{"formula": "P63/mmc Pt2B(10-10) on P-4m2 AlInP2(100) [zincblende (110)]", "xc": "r2SCAN+rVV10", "shortest distance across the interface [Å]": 1.94, "interfacial dipole energy [eV]": 0.31}